[rev-vdW-DF2] SiO2(101) (α-cristobalite, 4.9 single silanols/nm²), band of the antisymmetric C-H stretch of CH3 bonded to Si (6 modes per cell) at the reacting site before the step O-SiMe3* + AlMe2(OiPr) → O-AlMe(OiPr)* + SiMe4 (earlier: SiMe3(NMe2) binds at O-H and loses NMe2 as HNMe2), 1.6 nm² cell: bond length averaged over the stretching bonds = 1.103 Å